MgZr2Zn (space group P4mm) | r2SCAN | resistivity–mean free path product along the worst axis: 33.7 ×10⁻¹⁶ Ω m² | degree of spin polarization of the current: 6 %
tetragonal MnGaSi (space group I4/mmm, #139) | r2SCAN | resistivity–mean free path product along the worst axis: 84.6 ×10⁻¹⁶ Ω m²
tetragonal AgSn3Te4 (space group I4/mmm, #139) | r2SCAN+rVV10 | resistivity–mean free path product along the worst axis: 23.6 ×10⁻¹⁶ Ω m²
orthorhombic MoFe2B (space group Cmcm, #63) | r2SCAN | resistivity–mean free path product along the worst axis: 26.0 ×10⁻¹⁶ Ω m²
orthorhombic Y5In2Ga (space group Pbam, #55) | r2SCAN | resistivity–mean free path product along the worst axis: 46.7 ×10⁻¹⁶ Ω m²
hexagonal Cr4SnGeN2 (space group P-6m2, #187) | r2SCAN | resistivity–mean free path product along the worst axis: 118 ×10⁻¹⁶ Ω m²
orthorhombic La11Pt4In9 (space group Cmmm, #65) | r2SCAN | resistivity–mean free path product along the worst axis: 70.3 ×10⁻¹⁶ Ω m²
orthorhombic Ru2Ir (space group Cmcm, #63) | r2SCAN | resistivity–mean free path product along the worst axis: 7.22 ×10⁻¹⁶ Ω m²
tetragonal ScAg2Zn (space group I-4m2, #119) | r2SCAN | resistivity–mean free path product along the worst axis: 17.8 ×10⁻¹⁶ Ω m²
monoclinic FeCo2 (space group P2/m, #10) | r2SCAN | resistivity–mean free path product along the worst axis: 8.26 ×10⁻¹⁶ Ω m² | degree of spin polarization of the current: 68 %
monoclinic Sc4V2Al3C3 (space group C2/c, #15) | r2SCAN | resistivity–mean free path product along the worst axis: 60.6 ×10⁻¹⁶ Ω m²
Mn2Pd9Zn (space group P4/mmm) | r2SCAN | resistivity–mean free path product along the worst axis: 17.7 ×10⁻¹⁶ Ω m²
monoclinic TiV2C3 (space group C2/m, #12) | r2SCAN | resistivity–mean free path product along the worst axis: 11.7 ×10⁻¹⁶ Ω m²
orthorhombic Ca8MgGa2 (space group Immm, #71) | r2SCAN | resistivity–mean free path product along the worst axis: 62.1 ×10⁻¹⁶ Ω m² | degree of spin polarization of the current: 1 %
tetragonal Pd5GaAs (space group P4/mmm, #123) | r2SCAN | resistivity–mean free path product along the worst axis: 41.5 ×10⁻¹⁶ Ω m²
Zr8Rh3Ag (space group P4/mmm) | r2SCAN | resistivity–mean free path product along the worst axis: 42.9 ×10⁻¹⁶ Ω m²